Simulation summary

CrHf2Si2 (No. 12), no spin by DFT-r2SCAN → unit cell dimension a 10.32 Å, cell parameter along the b axis 3.657 Å, length of lattice vector c 9.609 Å, mass density 9.695 g cm⁻³, nearest-neighbor distance averaged over all atoms 2.491 Å
Zr3S3Se2Te (No. 156) by r2SCAN+D3(BJ) → unit cell dimension a 3.750 Å, length of lattice vector c 18.39 Å, mass density 4.860 g cm⁻³, nearest-neighbor distance averaged over all atoms 2.641 Å
Bi2Si3O9 (No. 176), -1.2% uniaxial strain along [1-100] by DFT-r2SCAN → unit cell dimension a 6.775 Å, length of lattice vector c 9.569 Å, mass density 5.607 g cm⁻³, nearest-neighbor distance averaged over all atoms 1.695 Å, shortest Si–neighbor distance in the first coordination shell 1.612 Å, longest center-to-vertex distance in the Si coordination polyhedron 1.649 Å
SnHfSr2O6 (No. 225), at 10 GPa by DFT-r2SCAN → unit cell dimension a 8.031 Å, mass density 7.289 g cm⁻³, nearest-neighbor distance averaged over all atoms 2.171 Å, average Sn-site bond length (6 nearest neighbors) 2.003 Å
MgZn6S6Se (R3m), at 1 GPa by DFT-HSE06 → unit cell dimension a 3.868 Å, length of lattice vector c 66.45 Å, mass density 3.981 g cm⁻³, nearest-neighbor distance averaged over all atoms 2.352 Å, shortest Mg–neighbor distance in the first coordination shell 2.395 Å, longest center-to-vertex distance in the Mg coordination polyhedron 2.442 Å
PbHgSSe (P3m1) by DFT-PBEsol → unit cell dimension a 4.203 Å, length of lattice vector c 8.134 Å, mass density 6.923 g cm⁻³, nearest-neighbor distance averaged over all atoms 2.668 Å
A15 AlMo3, +2.25% biaxial strain in the (111) plane by DFT-r2SCAN → unit cell dimension a 4.995 Å, mass density 8.399 g cm⁻³, nearest-neighbor distance averaged over all atoms 2.565 Å, shortest Mo–neighbor distance in the first coordination shell 2.498 Å, longest center-to-vertex distance in the Mo coordination polyhedron 3.112 Å, out-of-plane strain ε_⊥ for the (111) orientation -1.843 %; vs lab value: unstrained AlMo3 (A15, Pm-3n): a = 4.95 Å; unstrained AlMo3 (Pm-3n): density = 8.2 g/cm³
Zr4FeN2 (Cmcm), no spin by DFT-PBEsol → unit cell dimension a 3.243 Å, cell parameter along the b axis 10.90 Å, length of lattice vector c 11.55 Å, mass density 7.301 g cm⁻³, nearest-neighbor distance averaged over all atoms 2.293 Å
RhNb (No. 51) by DFT-r2SCAN → unit cell dimension a 13.68 Å, cell parameter along the b axis 2.842 Å, length of lattice vector c 4.826 Å, mass density 10.39 g cm⁻³, nearest-neighbor distance averaged over all atoms 2.755 Å
V3BaO8 (No. 12) by DFT-r2SCAN → unit cell dimension a 8.743 Å, cell parameter along the b axis 5.521 Å, length of lattice vector c 7.538 Å, mass density 3.824 g cm⁻³, nearest-neighbor distance averaged over all atoms 1.808 Å, cell angle beta (conventional cell) 93.44 °
C5H6N2O4 (No. 2), at 1.5 GPa by HSE06+D3 → unit cell dimension a 3.491 Å, cell parameter along the b axis 9.639 Å, length of lattice vector c 9.907 Å, mass density 1.771 g cm⁻³, nearest-neighbor distance averaged over all atoms 1.104 Å, shortest C–neighbor distance in the first coordination shell 1.073 Å
Pd4CaO8 (No. 166), -1.5% biaxial strain in the (0001) plane by DFT-r2SCAN → unit cell dimension a 6.096 Å, length of lattice vector c 16.91 Å, mass density 5.436 g cm⁻³, nearest-neighbor distance averaged over all atoms 2.058 Å, shortest O–neighbor distance in the first coordination shell 2.014 Å, longest center-to-vertex distance in the O coordination polyhedron 2.158 Å